compound  symmetry  method  result
tetragonal ZnBe3O4  I-42m  r2SCAN  Vzz(Zn) 0.71 ×10²¹ V/m²; EFG asymmetry parameter η at the Zn site 0.00; magnitude of the Zn quadrupole coupling constant 2.10 MHz; Zn NQR frequency ν_NQR (highest line) 0.631 MHz; Vzz(O) -1.27 ×10²¹ V/m²; EFG asymmetry parameter η at the O site 0.74
monoclinic CsRbPuO3  C2/c  r2SCAN+U  dNN(Pu–O) 2.06 Å; dNN(Cs–O) 2.84 Å; dNN(Rb–O) 3.08 Å
monoclinic Ag2UV2Se6  C2/m  r2SCAN shifted to the HSE06 gap  calculated onset energy in excess of the band gap Eg 0.08 eV; absorption threshold for vertical transitions at α = 10 μm⁻¹ 1.10 eV; direct-transition absorption coefficient α(589 nm) 20 per μm; maximum theoretical PV efficiency for a 0.5-micrometer-thick absorber (direct absorption only) 26.7 %
monoclinic Ba6AuAs2N  P21/c  r2SCAN+rVV10  4p orbital population per As atom (occupied states) 4.8; occupied As 4p band center relative to the Fermi level -2.04 eV; 2p orbital population per N atom (occupied states) 4.7; occupied N 2p band center relative to the Fermi level -2.01 eV
monoclinic Cu2TiF8  C2/m  r2SCAN  elastic constant C11 142 GPa; elastic constant C12 18.8 GPa; elastic constant C13 39.3 GPa; elastic constant C22 164 GPa; elastic constant C23 54.4 GPa; elastic constant C33 84.9 GPa
CeNiNpS4  P21/m  r2SCAN  abs(m_spin) on Ce (SOC) 0.84 μ_B; abs(m_spin) on Ni (SOC) 0.27 μ_B; abs(m_spin) on Np (SOC) 3.30 μ_B
monoclinic Mg6ZnGa2  C2/m  r2SCAN  elastic constant C44 22.2 GPa; elastic constant C55 13.8 GPa; elastic constant C66 25.0 GPa; elastic constant C15 10.9 GPa; elastic constant C25 -9.5 GPa; elastic constant C35 -5.6 GPa
Li2GeSiS4  Pmn21  r2SCAN  4s orbital population per Ge atom (occupied states) 1.8; occupied Ge 4s band center relative to the valence band maximum -6.45 eV; 4p orbital population per Ge atom (occupied states) 1.9; 3p orbital population per Si atom (occupied states) 2.2; 3p orbital population per S atom (occupied states) 4.8; occupied S 3p band center relative to the valence band maximum -2.79 eV
Sr2Ti6O13  C2/m  r2SCAN+U shifted to the HSE06 gap  static refractive index n(0) 2.50; electronic contribution to the dielectric constant 6.23; 589 nm refractive index 2.00; long-wavelength birefringence 0.451; birefringence at a wavelength of 589 nm 0.928; absorption threshold for vertical transitions at α = 1 μm⁻¹ 1.46 eV
trigonal CsPbBiCl6  P312  r2SCAN+rVV10  electron effective mass m* 0.94 m₀
cubic Rb2LiSbBr6  Fm-3m  r2SCAN+rVV10  Vzz(Rb) 0.00 ×10²¹ V/m²; Vzz(Li) 0.00 ×10²¹ V/m²; Vzz(Sb) 0.00 ×10²¹ V/m²; Vzz(Br) 24.5 ×10²¹ V/m²; EFG asymmetry parameter η at the Br site 0.00; magnitude of the Br quadrupole coupling constant 183 MHz
monoclinic Y5Nb2O12  C2/m  r2SCAN  b-axis electron effective mass 0.94 m₀; conduction-band effective mass along c 6.6 m₀
orthorhombic Ca2In5Bi  Pbam  r2SCAN  magnitude of the Bi quadrupole coupling constant 630 MHz; Bi NQR frequency ν_NQR (highest line) 104 MHz
triclinic Co2GeF8  P-1  r2SCAN+U  E above hull 68 meV atom⁻¹; D_calc 4.49 g/cm^3
rhombohedral Y2MgP  R-3m  r2SCAN+rVV10  Vzz(Y) 2.17 ×10²¹ V/m²; EFG asymmetry parameter η at the Y site 0.00; Vzz(Mg) -1.77 ×10²¹ V/m²; EFG asymmetry parameter η at the Mg site 0.00; magnitude of the Mg quadrupole coupling constant 8.53 MHz; Mg NQR frequency ν_NQR (highest line) 2.56 MHz
monoclinic BaCuCrSe3  P21/m  r2SCAN  electron effective mass m* 2.90 m₀